Formula	Symmetry	Theory	Result
CaRu2SO5	Cm	SevenNet-0 (machine-learned potential)	polycrystalline shear modulus in the Voigt-Reuss-Hill approximation 25.29 GPa; Young's modulus (Voigt–Reuss–Hill average) 68.65 GPa; ω_max(Γ) of the simulation cell 520.5 1/cm; ν_H 0.357; v_L (polycrystal) 4.915 km/s; transverse elastic wave velocity in the polycrystal 2.317 km/s
Pt4AlGa	Pmc21	SevenNet-l3i5 (machine-learned potential)	polycrystalline shear modulus in the Voigt-Reuss-Hill approximation 38.33 GPa; Young's modulus (Voigt–Reuss–Hill average) 107.9 GPa; ω_max(Γ) of the simulation cell 387.3 1/cm; ν_H 0.408; v_L (polycrystal) 3.927 km/s; transverse elastic wave velocity in the polycrystal 1.551 km/s
BaAg2Al2	P4/nmm	PET-OMat-S (machine-learned potential)	polycrystalline shear modulus in the Voigt-Reuss-Hill approximation 10.17 GPa; Young's modulus (Voigt–Reuss–Hill average) 28.52 GPa; elastic stiffness constant C11 73.68 GPa; elastic stiffness constant C12 24.40 GPa; elastic stiffness constant C13 47.79 GPa; elastic stiffness constant C33 51.84 GPa
Ti2TaC2N	P-3m1	MACE-MPA-0 (machine-learned potential)	polycrystalline shear modulus in the Voigt-Reuss-Hill approximation 190.2 GPa; Young's modulus (Voigt–Reuss–Hill average) 472.5 GPa; elastic stiffness constant C11 578.7 GPa; elastic stiffness constant C12 185.3 GPa; elastic stiffness constant C13 177.5 GPa; elastic stiffness constant C33 511.9 GPa
digallium pentatelluride (Ga2Te5)	C2/m	PET-OMAD-S+D3(BJ) (machine-learned potential)	polycrystalline shear modulus in the Voigt-Reuss-Hill approximation 20.93 GPa; Young's modulus (Voigt–Reuss–Hill average) 52.20 GPa; ν_H 0.247
BaPd2Ga	Pmmn	SevenNet-l3i5 (machine-learned potential)	polycrystalline shear modulus in the Voigt-Reuss-Hill approximation 15.25 GPa; Young's modulus (Voigt–Reuss–Hill average) 41.62 GPa; ν_H 0.364; v_L (polycrystal) 3.168 km/s; transverse elastic wave velocity in the polycrystal 1.464 km/s; elastic Debye temperature θ_D 169.1 K
Ca2Pd2Sn3Ge	Cm	PET-MAD-S 1.6 (machine-learned potential)	polycrystalline shear modulus in the Voigt-Reuss-Hill approximation 27.44 GPa; Young's modulus (Voigt–Reuss–Hill average) 71.97 GPa; ω_max(Γ) of the simulation cell 199.8 1/cm; formation energy referenced to the Cmcm phases of CaPdSn2 and CaPdGe2 10.85 meV/atom; ν_H 0.311; v_L (polycrystal) 3.841 km/s
Sn2SeSO10	C2	r²SCAN	polycrystalline shear modulus in the Voigt-Reuss-Hill approximation 30.23 GPa; Young's modulus (Voigt–Reuss–Hill average) 78.17 GPa; formation energy referenced to the C2/c phases of SnSO5 and SnSeO5 5.650 meV/atom; ν_H 0.293; v_L (polycrystal) 4.858 km/s; transverse elastic wave velocity in the polycrystal 2.628 km/s